Calculated properties

## CmSe<sub>2</sub> (P4/nmm, #129), arsenic substituting for selenium (8-fold site), 1 in 16
GGA-PBEsol results
lattice constant a: 4.038 Å
cell parameter along the c axis: 8.347 Å
mean dopant-site bond length (CN = 8): 2.888 Å
volume change per atom: -0.058 %

## Cs2WO2F4 (C2/m), N substituting for O, 1 in 8
r²SCAN results
theoretical widest gap in the density of states around E<sub>F</sub>: 1.443 eV
theoretical energy of the lowest unoccupied state relative to the highest occupied state: 1.443 eV

## Cd1 Ge2 Y2 (P4/mbm, #127), mercury substituting for cadmium, 1 in 6
SevenNet-l3i5 (machine-learned potential) results
substitution energy: 0.23 eV

## Hf1 Nb1 Sn1(001) slab (I4/mmm, #139), 15.2 Å film
GGA-PBEsol results
DOS within ~0.2 eV of E<sub>F</sub>: 0.525 states/eV per atom

## Ce1 Cu1 O1 Te1(100) slab (P4/nmm, #129), 12.1 Å film
GGA-PBEsol results
⟨d<sub>NN</sub>⟩: 2.383 Å
z<sub>max</sub> − z<sub>min</sub> of the slab's atomic positions: 10.35 Å
min. internuclear distance: 2.175 Å

## Ge1 S5 Se5 Sn4, neutral selenium-on-sulfur antisite defect (site 4 of 5) in a sheet, 30-atom cell
r2SCAN+rVV10 results
remark: doubtful
E<sub>vac</sub> − E<sub>VBM</sub>: 6.56 eV

## wolframite-type ScTaO4 (P2/c), Ge substituting for Sc, 1 in 4
HSE06 results
theoretical widest gap in the density of states around E<sub>F</sub>: 4.047 eV
theoretical energy of the lowest unoccupied state relative to the highest occupied state: 0.000 eV

## TaMn2Si (Fm-3m)
r²SCAN results
remark: doubtful: it includes the strain energy of another functional's geometry
E<sub>f</sub>: -0.26 eV atom⁻¹

## HgS (P42/mnm), (001) surface, 12.5 Å film
HSEsol+SOC results
remark: doubtful: it includes the strain energy of another functional's geometry
γ<sub>surf</sub>: 0.30 J/m^2

## Hf1 Pd3 Se1 Te7 (P3m1, #156), bromine substituting for tellurium (site 2 of 7), 1 in 21
r²SCAN results
DOS within ~0.4 eV of E<sub>F</sub>: 0.392 states/eV per atom

## NbMoSiGe3 (Amm2)
r²SCAN results
reflectance at 589 nm: 55.19 %
refractive index at 589 nm: 4.785
optical constant k at λ = 589 nm: 3.041
refractive index at 193 nm: 2.534
optical constant k at λ = 193 nm: 3.671

## C7 Hf3 Ta4 (C2/m, #12)
GGA-PBEsol results
DOS within ~0.4 eV of E<sub>F</sub>: 0.243 states/eV per atom